First-principles data

Q: What does optB86b-vdW give for ordered Zn0.25Cd0.25Hg0.5S0.75Se0.25 in Pm, no. 6 (remark: doubtful: it includes the strain energy of another functional's geometry)?
A: The energy of mixing from Cd2Hg2S3Se and Zn2Hg2S3Se in the Pm structure is 3.597 meV/atom.